Simulation summary

According to HSE06 hybrid DFT, BaLu3 [P4/mmm] (on the lattice of BaLa3) has an electronic DOS in a window of about ±0.2 eV centered on the Fermi energy of 1.633 states/eV per atom and an average Fermi velocity of 1.862 10⁵ m/s.